At the r²SCAN+rVV10 level, the reaction In-O + H2 → In-H + H-O of one molecule with one In-O bond in amorphous In2O3 (at one 2.05 Å bond picked for a low product, with the attacked In bonded to 5 O, and the leaving O to 3 In at angles of 100° and 141° to the bond, before the molecule comes) (remark: a learned potential made the glass) shows a net charge on the attacked In by Bader partitioning of 1.89 e and a Bader charge of the leaving oxygen of -1.27 e.

At the r²SCAN+rVV10 level, the reaction In-O + NH3 → In-NH2 + H-O of one molecule with one In-O bond in a-InGaZnO4 (at one 2.13 Å bond picked as typical, with the attacked In bonded to 5 O, and the leaving O to 1 Ga, 2 Zn and 1 In at angles of 110°, 114° and 116° to the bond, with the molecule beside it, before it reacts) (remark: a learned potential made the glass; other bonds change too) shows a net charge on the attacked In by Bader partitioning of 1.92 e, a Bader charge of the leaving oxygen of -1.26 e, a QTAIM charge of the molecule's N atom of -1.38 e and a net atomic charge of the transferred H from Bader analysis of 0.46 e.